formula & system & theory & remark & strain derivative of the formation energy under tensile biaxial strain in the (110) plane [meV/%] & dE_f/dε (uniaxial stress ∥ [100], tensile ε > 0) [meV/%] \\
\hline
Nb & $\mathrm{Cu_{Nb}}$ defect & DFT-PBEsol & this method makes the host too soft in shear; this method missed its lab check & 31 & 20 \\